tetragonal In2Ca4O [I4_1/amd] by GGA-PBEsol => formation energy per atom -1.18 eV atom⁻¹
orthorhombic Al2RhRu3Ti2 [Pmm2] by BLYP => density of states N(E) averaged over approximately EF ± 0.4 eV 0.357 states/eV per atom